First-principles data

- initially bare amorphous HfO2 surface at an adsorbed HF coverage of 10.0 nm⁻², periodic surface cell, 1.20 nm² in area: r2SCAN+rVV10 (remark: a rebuilt layer, which a real surface needn't reach; one patch of a glass that a learned potential made) mean q_Bader(Hf) before modification, lifted surface Hf bonded to 6 added F atoms 2.66 e, average Bader atomic charge after the modification, for lifted surface Hf bonded to 6 of the added F 2.88 e, average length of the intact Hf–O back bonds before surface modification (lifted surface Hf bonded to 6 added F) 2.004 Å, average length of the intact Hf–O back bonds after surface modification (lifted surface Hf bonded to 6 added F) 2.192 Å
- rearranged, otherwise clean β-Ga2O3(010) slab with HCl adsorbed at an areal density of 5.1 nm⁻², periodic surface cell, 1.37 nm² in area: r2SCAN+rVV10 (remark: a rebuilt layer, which a real surface needn't reach) ⟨q_Bader⟩ before modification, surface O sites taking up 1 added H -1.26 e, ⟨q_Bader⟩ after modification, surface O coordinated by 1 added H -1.28 e, mean d(O–Ga) of intact back bonds, pre-modification, surface O receiving 1 added H 1.880 Å, dbb(O–Ga), mean over intact back bonds, after modification, surface O bonded to 1 added H 1.888 Å
- initially clean Al(111) after adsorption of 14.5 S atoms per nm², periodic surface cell, 0.83 nm² in area: r2SCAN+rVV10 (remark: a rebuilt layer, which a real surface needn't reach) ⟨q_Bader⟩ before modification, surface Al sites taking up 1 added S 0.01 e, ⟨q_Bader⟩ after modification, surface Al coordinated by 1 added S 0.49 e, mean d(Al–Al) of intact back bonds, pre-modification, surface Al receiving 1 added S 2.840 Å, mean bond distance from surface Al carrying 1 added S to its back-bonded Al neighbors, intact bonds, after modification 2.861 Å
- F-containing amorphous SiO2 (restructured, HF uptake of 0.7 molecules nm⁻²), periodic surface cell, 1.45 nm² in area: r2SCAN+rVV10 (remark: a rebuilt layer, which a real surface needn't reach; one patch of a glass that a learned potential made) ⟨q_Bader⟩ before modification, surface O sites taking up 1 added H -1.68 e, ⟨q_Bader⟩ after modification, surface O coordinated by 1 added H -1.45 e, mean d(O–Si) of intact back bonds, pre-modification, surface O receiving 1 added H 1.621 Å, dbb(O–Si), mean over intact back bonds, after modification, surface O bonded to 1 added H 1.608 Å
- initially bare Ir(100), after adsorbing 13.6 H per nm², 1.18 nm² cell: r2SCAN+rVV10 ⟨q_Bader⟩ before modification, surface Ir sites taking up 2 added H -0.06 e, ⟨q_Bader⟩ after modification, surface Ir coordinated by 2 added H 0.12 e, mean d(Ir–Ir) of intact back bonds, pre-modification, surface Ir receiving 2 added H 2.673 Å, mean bond distance from surface Ir carrying 2 added H to its back-bonded Ir neighbors, intact bonds, after modification 2.687 Å
- AlN(10-10), with one F on each top Al and one H on each top N, after adsorbing 8.6 HF per nm², periodic surface cell, 0.93 nm² in area: r2SCAN+rVV10 (remark: a rebuilt layer, which a real surface needn't reach) ⟨q_Bader⟩ before modification, surface Al sites taking up 1 added F 2.52 e, ⟨q_Bader⟩ after modification, surface Al coordinated by 1 added F 2.55 e, mean d(Al–N) of intact back bonds, pre-modification, surface Al receiving 1 added F 1.886 Å, dbb(Al–N), mean over intact back bonds, after modification, surface Al bonded to 1 added F 1.897 Å
- a rearranged form of bare C54-TiSi2(001), after adsorbing 0.6 H per nm², 1.57 nm² cell: r2SCAN+rVV10 ⟨q_Bader⟩ before modification, surface Ti sites taking up 1 added H 1.26 e, ⟨q_Bader⟩ after modification, surface Ti coordinated by 1 added H 1.27 e, mean d(Ti–Si) of intact back bonds, pre-modification, surface Ti receiving 1 added H 2.609 Å, dbb(Ti–Si), mean over intact back bonds, after modification, surface Ti bonded to 1 added H 2.642 Å
- initially clean Mo(100) after adsorption of 30.3 F atoms per nm², periodic surface cell, 0.79 nm² in area: r2SCAN+rVV10 (remark: a rebuilt layer, which a real surface needn't reach; its electronic state is in doubt; r2SCAN+rVV10's magnetism here may be an artefact) ⟨q_Bader⟩ before modification, surface Mo sites taking up 1 added F 0.05 e, ⟨q_Bader⟩ after modification, surface Mo coordinated by 1 added F 0.32 e, mean d(Mo–Mo) of intact back bonds, pre-modification, surface Mo receiving 1 added F 2.707 Å, mean bond distance from surface Mo carrying 1 added F to its back-bonded Mo neighbors, intact bonds, after modification 2.697 Å